{"compound": "AsBr₂SbSr₄", "space_group": "P2/m", "method": "PET-MAD-S 1.6 (machine-learned potential)", "atomic volume [A^3/atom]": 34.9}
{"compound": "Ti3NbCo4Ni2Al2", "space_group": "Cm", "method": "SG4", "atomic volume [A^3/atom]": 12.7}
{"compound": "Zr4SeS", "space_group": "P-6m2", "method": "SOGGA", "atomic volume [A^3/atom]": 20.3}
{"compound": "N₄ScZr₃", "space_group": "Cmmm", "method": "DFT (LDA)", "atomic volume [A^3/atom]": 11.4}